Calculated properties

## Cs1 F6 Sb1 (R-3m, No. 166)
r2SCAN results
net spin moment: 0.00 μ_B/atom

## Hg5 Mo1 Se2 (P-3m1, No. 164)
r²SCAN+rVV10 results
net spin moment: 0.00 μ_B/atom

## Al2 Na2 O7 Sb2 (P-3m1, No. 164)
HSE06 results
net spin moment: 0.00 μ_B/atom

## Na2 S4 Sb1 Tl1 (P-421c, No. 114)
r²SCAN+rVV10 results
net spin moment: 0.00 μ_B/atom

## C1 Sc2 Tl1 (R3m, No. 160)
PBEsol results
net spin moment: 0.00 μ_B/atom

## Ac3 Ga1 N1 (Pnma, No. 62)
r2SCAN results
net spin moment: 0.00 μ_B/atom

## Al1 Li1 S1 Se1 (Cc, No. 9)
HSE06 results
net spin moment: 0.00 μ_B/atom

## Tl2GeSe3 (P-1)
r²SCAN+rVV10 results
net spin moment: 0.00 μ_B/atom

## Co3 Li3 O8 Zn2 (R-3m, No. 166)
r²SCAN+rVV10 results
net spin moment: 0.00 μ_B/atom

## Po2 Sr1 (I4/mcm, No. 140)
r2SCAN results
net spin moment: 0.00 μ_B/atom

## S2 Tl1 Zr1 (R-3m, No. 166)
r2SCAN results
net spin moment: 0.00 μ_B/atom

## Al1 I1 O1 (Pca21, No. 29)
r²SCAN+rVV10 results
net spin moment: 0.00 μ_B/atom

## Ca1 Cd1 In2 (P4/mmm, No. 123)
r2SCAN results
net spin moment: 0.00 μ_B/atom

## Al1 H1 Sn1 Sr1 (P3m1, No. 156)
r2SCAN results
net spin moment: 0.00 μ_B/atom

## GeS2 (Pbam)
r2SCAN results
net spin moment: 0.00 μ_B/atom

## YBiO2Br2 (Pmma)
r²SCAN+rVV10 results
net spin moment: 0.00 μ_B/atom

## TiPN3 (Pmc21)
r2SCAN results
net spin moment: 0.00 μ_B/atom

## Ba1 Hg1 Se4 Ti1 (I-4, No. 82)
r2SCAN results
net spin moment: 0.00 μ_B/atom

## In2 Sn17 (C2, No. 5)
r²SCAN+rVV10 results
net spin moment: 0.00 μ_B/atom

## CaCoSi2 (Cmcm)
r2SCAN results
net spin moment: 0.00 μ_B/atom

## Au2 Ba1 H4 (P6/mmm, No. 191)
r2SCAN results
net spin moment: 0.00 μ_B/atom

## BaI3Br3 (Fmm2)
r²SCAN+rVV10 results
net spin moment: 0.00 μ_B/atom

## Na4ZnPCl3 (P4/nmm)
r²SCAN+rVV10 results
net spin moment: 0.00 μ_B/atom

## Ba1 Cu1 H1 (R-3m, No. 166)
r²SCAN+rVV10 results
net spin moment: 0.00 μ_B/atom

## As4 I2 Se5 (R-3m, No. 166)
r²SCAN+rVV10 results
net spin moment: 0.00 μ_B/atom

## B2 K3 Lu1 O6 (Pnma, No. 62)
r2SCAN results
net spin moment: 0.00 μ_B/atom

## Br1 Cl2 Ge1 Tl1 (Cm, No. 8)
r²SCAN+rVV10 results
net spin moment: 0.00 μ_B/atom

## Li2(NH3)CN2 (P1)
r²SCAN+D4 results
net spin moment: 0.00 μ_B/atom

## LiMg3Pd4Sb4 (P-43m)
r2SCAN results
net spin moment: 0.00 μ_B/atom

## Cu1 In1 (P6/mmm, No. 191)
r2SCAN results
net spin moment: 0.00 μ_B/atom

## LiCl3 (C2/m)
r²SCAN+rVV10 results
net spin moment: 0.00 μ_B/atom

## NaSr2SbO (P4/mmm)
r2SCAN results
net spin moment: 0.00 μ_B/atom